With rev-vdW-DF2, we obtain for subsurface interstitial F under the Si-terminated C54-TiSi2(111) surface (axes a < b < c, 1.5 F atoms/nm², most stable site up to 2.15 Å deep) (remark: the clean surface is partly reconstructed) a perpendicular height of fluorine measured from the outermost atoms of the clean surface of -1.90 Å, a F–Si nearest-neighbour distance of 1.85 Å, a F–Ti nearest-neighbour distance of 1.99 Å and a partial charge on F from Bader analysis of -0.93 e.
Calculations on atomic fluorine on Mo(110) (fluorine in the energetically favored site, area density 1.8 nm⁻²) with rev-vdW-DF2 yield a perpendicular height of fluorine measured from the outermost atoms of the clean surface of 1.50 Å, a F–Mo nearest-neighbour distance of 2.16 Å and a partial charge on F from Bader analysis of -0.73 e.